First-principles data

zinc-blende CdTe [F-43m]
functional: r2SCAN
ε$_∞$: 7.49
measured: electronic permittivity = 7.2 (optical dielectric constant)

Li2HgCd [F-43m]
functional: PBEsol
logarithmic average phonon frequency ω$_{log}$: 7.6 meV
London penetration depth λ$_L$ in the clean limit: 34 nm
intrinsic coherence length ξ$_0$: 1433 nm
product λ⟨ω²⟩ of EPC constant and mean square phonon frequency: 156 meV²

Ca$_3$Sr$_3$P$_2$Cl$_6$ [I2$_1$3]
functional: DD-RSH-CAM with spin-orbit coupling
calculated band gap E$_g$: 3.6 eV

KSbO$_2$ [C2/c]
functional: HSE06
magnetic moment per atom: 0.0 Bohr magnetons per atom